Simulation summary

Formula & Symmetry & Case & Functional & Result \\
\hline
Ti2Ni & Fd-3m & lutetium-for-titanium substitution (14-fold site), on 1 of 16 sublattice sites & PBEsol & substitution energy 0.38 eV \\
Hf3In4 & P4/mbm & - & PBEsol & electronic DOS in a window of about ±0.4 eV centered on the Fermi energy 0.673 states/eV per atom \\